Simulation summary

- Lu2ScFe2Si3 (No. 63): DFT-r2SCAN K0 104 GPa
- Y2TiN2 (Cm): DFT-r2SCAN density ρ 5.42 g/cc, E_compound − E_competing phases 52 meV per atom, crystal binding energy relative to isolated atoms 6.06 eV atom⁻¹, N(EF) 0.34 per eV per atom
- barium titanium sulfide (BaTiS3) (No. 9): r2SCANh net magnetization 0.00 Bohr magnetons per atom
- V2GaSn (No. 139): DFT-r2SCAN E_form -0.10 eV atom⁻¹
- FeMoO3 (No. 194): r2SCAN+U K0 200 GPa
- Mg5VO6 (No. 164): DFT-HSE06 theoretical bandgap 3.18 eV
- CaCl2F8 (C2/c): diffusion Monte Carlo on cohesion (with LDA's fixed nodes, against r2SCAN) DMC correction to E_coh -0.24 eV atom⁻¹
- VCoP (No. 62): DFT-r2SCAN density ρ 6.85 g/cc, E_compound − E_competing phases -151 meV per atom, crystal binding energy relative to isolated atoms 5.10 eV atom⁻¹, N(EF) 0.07 per eV per atom
- Bi2Po2Te (301) surface (No. 62): r2SCAN+rVV10 surface energy γ 0.26 J m-2
- Mg6HgO8 (No. 225): DFT-r2SCAN maximum local magnetic moment 0.40 μB, μ0M 0.00 T, energy of the lowest non-ferromagnetic order relative to the ferromagnetic state -66 meV per magnetic atom
- MnPt2B (No. 63): DFT-r2SCAN net magnetization 0.00 Bohr magnetons per atom
- MnFe2IrB2 (110) surface (No. 109): DFT-r2SCAN surface energy γ 2.18 J m-2
- GeAs2S (R3m): rev-vdW-DF2 net magnetization 0.00 Bohr magnetons per atom
- YNiHfN3 (C2/m): DFT-r2SCAN E_form -1.36 eV atom⁻¹
- NaAlTe2 (No. 5): DFT-r2SCAN theoretical bandgap 2.29 eV
- CuMnBO3 (No. 1): r2SCAN+U density ρ 4.24 g/cc, E_compound − E_competing phases 118 meV per atom